Calculated properties

LaLu$_{2}$O$_{6}$Y (space group Pmn2$_{1}$, #31) / LDA (remark: doubtful: it includes the strain energy of another functional's geometry) / ΔE$_{mix}$ vs. Pnma LaLuO$_{3}$ and Pnma YLuO$_{3}$ 4.162 meV atom⁻¹